Simulation summary

According to r²SCAN+rVV10, a substitutional hafnium impurity at the aluminum site in CsCl-type AlCo (Hf doping level: 6.25%) has a mean density of states in a window of roughly ±0.4 eV centred on EF of 0.507 states/eV per atom.
At the DFT (PBEsol) level, the (010) facet of Bi4AuPd (space group P2_1/c) (6.8 Å thick) (remark: doubtful) shows a mean density of states in a window of roughly ±0.2 eV centred on EF of 0.572 states/eV per atom.
According to PET-OMat-S+D3(BJ) (machine-learned potential), a substitutional cadmium impurity at the aluminum site in AlSBr (space group C2/m) (substituted fraction x = 1/12) has an energy of substitution of 2.1 eV.
According to r²SCAN+D3(BJ), a two-dimensional (2D) nanosheet of CrS2 (space group R3m) (2L) has an E_vac − E_VBM of 5.8 eV.
At the r²SCAN-L level, InGeGaTe3 (space group P3m1) shows a mean density of states in a window of roughly ±0.4 eV centred on EF of 0.385 states/eV per atom.
According to DFT-LDA, the (10-10) facet of Ti2Si (space group P-62m) (17.7 Å thick) (remark: doubtful: it includes the strain energy of another functional's geometry) has a surface energy per unit area of 2.6 J/m^2.
According to WC, AlPtTcTi (space group F-43m) has a computed occupied-unoccupied gap of 0.042 eV.
According to SG4, the (101) facet of RhIrTi4 (space group P4/mmm) (11.6 Å thick) (remark: doubtful: it includes the strain energy of another functional's geometry) has a surface energy per unit area of 2.7 J/m^2.